Calculated properties

With DFT (PBEsol), we obtain for CuSeS in #198 a net magnetic moment μ of 0.00 Bohr magnetons per atom. With r2SCAN meta-GGA, we obtain for ScN (scandium nitride) in #194 a net magnetic moment μ of 0.00 Bohr magnetons per atom.